Computed values

Within r²SCAN, CrB-type yttrium monosilicide is found to have a resistivity at 300 K of a square wire 8 nm wide in r2SCAN of 17.1 μΩ cm.

θ-copper dialuminide was studied in r²SCAN, where its resistivity at 300 K of a square wire 8 nm wide in r2SCAN equals 13.6 μΩ cm.

L12 ScPt<sub>3</sub> was studied in r²SCAN, where its resistivity at 300 K of a square wire 8 nm wide in r2SCAN equals 26.8 μΩ cm.

Within r²SCAN, Ni2TaAl (Fm-3m) is found to have a resistivity at 300 K of a square wire 8 nm wide in r2SCAN of 73.2 μΩ cm.

ScTiH3 (R3m) was studied in r²SCAN, where its resistivity at 300 K of a square wire 8 nm wide in r2SCAN equals 46.9 μΩ cm.

Within r²SCAN, Ir1 Li1 Mg1 Zn1 (F-43m, #216) is found to have a resistivity at 300 K of a square wire 8 nm wide in r2SCAN of 22.8 μΩ cm.

Ba1 Sn4 Tl1 (P6/mmm, #191) was studied in r²SCAN, where its resistivity at 300 K of a square wire 8 nm wide in r2SCAN equals 37.3 μΩ cm.

Within r²SCAN, ThRh2Si2 (I4/mmm) is found to have a resistivity at 300 K of a square wire 8 nm wide in r2SCAN of 24.2 μΩ cm.

Within r²SCAN, Al2 Cu1 Ho1 (Cmcm, #63) is found to have a resistivity at 300 K of a square wire 8 nm wide in r2SCAN of 42.5 μΩ cm.

Within r²SCAN, Zr2AsTe (P63/mmc) is found to have a resistivity at 300 K of a square wire 8 nm wide in r2SCAN of 49.6 μΩ cm.

Be3 Cu2 Zr1 (P6/mmm, #191) was studied in r²SCAN, where its resistivity at 300 K of a square wire 8 nm wide in r2SCAN equals 17.0 μΩ cm.

ScTaC2 (R-3m) was studied in r²SCAN, where its resistivity at 300 K of a square wire 8 nm wide in r2SCAN equals 50.3 μΩ cm.

Within r²SCAN, AlB2-type BaGa<sub>2</sub> is found to have a resistivity at 300 K of a square wire 8 nm wide in r2SCAN of 84.2 μΩ cm.

Os1 Sb2 Zr6 (P-62m, #189) was studied in r²SCAN, where its resistivity at 300 K of a square wire 8 nm wide in r2SCAN equals 78.9 μΩ cm.

B2 La1 N2 Th1 (Amm2, #38) was studied in r²SCAN, where its resistivity at 300 K of a square wire 8 nm wide in r2SCAN equals 17.8 μΩ cm.

Ca2N (R-3m) was studied in r²SCAN, where its resistivity at 300 K of a square wire 8 nm wide in r2SCAN equals 26.2 μΩ cm and its product of density and phonon-limited resistivity at 300 K equals 21.4 μΩ cm g/cm³.

Within r²SCAN, MgCu2Si2 (I4/mmm) is found to have a resistivity at 300 K of a square wire 8 nm wide in r2SCAN of 22.2 μΩ cm.

Within r²SCAN, Hf2TlC (P63/mmc) is found to have a resistivity at 300 K of a square wire 8 nm wide in r2SCAN of 19.5 μΩ cm.

Within r²SCAN, In3 Mg1 (Pm-3m, #221) is found to have a resistivity at 300 K of a square wire 8 nm wide in r2SCAN of 20.4 μΩ cm.

Within r²SCAN, Li1 Mg2 Ni2 Sb2 (R3m, #160) is found to have a resistivity at 300 K of a square wire 8 nm wide in r2SCAN of 28.1 μΩ cm.

Within r²SCAN, Co1 La1 Si3 (I4mm, #107) is found to have a resistivity at 300 K of a square wire 8 nm wide in r2SCAN of 43.7 μΩ cm.

As1 Cu1 Si1 Ti1 (P4/nmm, #129) was studied in r²SCAN, where its resistivity at 300 K of a square wire 8 nm wide in r2SCAN equals 47.8 μΩ cm.

Within r²SCAN, BaRuHgGe (P4/nmm) is found to have a resistivity at 300 K of a square wire 8 nm wide in r2SCAN of 79.2 μΩ cm.

La3 Sb2 Y1 (P-4m2, #115) was studied in r²SCAN, where its resistivity at 300 K of a square wire 8 nm wide in r2SCAN equals 112.4 μΩ cm.